DFT results

HSE12s predicts that K2VCl3F (Immm, No. 71) (remark: not the ground state) has a net spin moment of 0.4 Bohr magnetons per atom. vdW-DF-cx gives CuAu5 (P2/m, No. 10) a density of states N(E) averaged over approximately EF ± 0.4 eV of 0.287 states/eV per atom. hybrid DFT (HSE06) gives substitutional Ca on the Mg site (site 4 of 4) in ordered Mg0.875Zn0.125O (P4/mmm, No. 123) (1 in 28) a calculated widest band gap in the vicinity of the Fermi level of 4.893 eV and a calculated HOMO-LUMO gap of 4.893 eV. N12 predicts that the (010) facet of ordered CdS0.2Te0.8 (Cm, No. 8) (9.0 Å film) has a calculated lowest direct band-gap energy E_dir of 1.482 eV. PET-OMat-S (machine-learned potential) predicts that substitutional Ni on the Co site in V6RhCo (Pm-3, No. 200) (1 in 4) has a substitution energy E_sub of 0.0 eV. DFT-PBEsol predicts that Ti2Pd5 (C2/c, No. 15) has an elastic-constant Debye temperature TD of 325.2 K. DFT (LDA) gives Co2Ga2Sn (P-3m1, No. 164) a density of states N(E) averaged over approximately EF ± 0.4 eV of 0.691 states/eV per atom. DFT (LDA) predicts that V2NiCu (P4/mmm, No. 123) has a density of states N(E) averaged over approximately EF ± 0.2 eV of 0.990 states/eV per atom and a mean Fermi speed of 3.319 10⁵ m/s. MACE-MPA-0+D3(BJ) (machine-learned potential) gives BiIn3Se6 (P21/m, No. 11) a formation energy per atom of -0.5 eV/atom. DFT (r2SCAN) predicts that ordered Mg0.8Zn0.2Se (R3m, No. 160) has a direction-averaged hole mass mh (harmonic mean) of 0.530 m₀. PET-MAD-S 1.6 (machine-learned potential) predicts that a neutral Nb-on-Ta antisite (3-fold site) in TaNbC2 (P31m) (36-atom cell, from the pure elements) has a ΔEf of -0.1 eV. hybrid DFT (HSE06) predicts that substitutional In on the Ge site in Bi2Ge3O9 (P63/m, No. 176) (1 in 6) (remark: doubtful: it includes the strain energy of another functional's geometry) has a substitution energy E_sub of 3.7 eV. hybrid DFT (HSE06) gives the (010) facet of CuZnGaSe3 (Cm, No. 8) (4.0 Å film) an ionization energy of 5.9 eV. DFT-PBEsol gives Zr2TaSiC4 (P3m1, No. 156) (remark: without LO-TO splitting) a maximum zone-center phonon frequency (no LO-TO splitting) of 753 cm^-1. DFT (LDA) gives substitutional Pd on the Cu site in SrCuAs (P63/mmc, No. 194) (1 in 8) (remark: doubtful: it includes the strain energy of another functional's geometry) a substitution energy E_sub of -0.6 eV. r2SCAN+SOC predicts that a neutral Zn vacancy (site 1 of 3) in Ba4PdZn3 (Pmm2) (32-atom cell, from the pure elements) (remark: doubtful: it includes the strain energy of another functional's geometry) has a ΔEf of 0.6 eV. PBEsol+DMFT gives the (11-20) facet of VPdS2 (P-6m2, No. 187) (6.1 Å film) a largest long-lived d-shell local moment in the paramagnetic state of 0.490 Bohr magnetons, a maximum instantaneous local moment of a d shell of 1.872 Bohr magnetons and a quasiparticle mass enhancement of 1.369. SCAN+rVV10 gives substitutional Ag on the Zr site in t-ZrO2 (12.5% Ag) a net μ_spin per cell of 0.999 Bohr magnetons and a highest spin moment of any atom of 0.296 Bohr magnetons. Stillinger-Weber (force field) gives Cd5SeS2Te2 (Cm) an incompressibility of 51 GPa. DFT-PBEsol gives a neutral missing Cu atom in Ba3RuCu2O9 (P-3m1, No. 164) (30-atom cell) a density of states N(E) averaged over approximately EF ± 0.4 eV of 0.566 states/eV per atom and a highest spin moment of any atom of 0.633 Bohr magnetons. HISS gives neutral interstitial S in In2S5 (Cc, No. 9) (28-atom cell) a calculated widest band gap in the vicinity of the Fermi level of 2.236 eV and a calculated HOMO-LUMO gap of 2.236 eV. PET-OMat-S (machine-learned potential) predicts that SrCuZn3 (Cmcm) has a formation energy per atom of -0.2 eV/atom. hybrid DFT (HSE06) predicts that the (110) surface of Sc4NiCu3 (P4/mmm) (11.2 Å film) (remark: doubtful: it includes the strain energy of another functional's geometry) has a surface energy γ of 1.3 J/m^2. Experiment gives NbS2 (phase not stated) a formation enthalpy of -356 kJ/mol (298.15 K). DFT (LDA) predicts that NbS2 (P-6m2, No. 187) has a formation energy per atom of -1.3 eV/atom.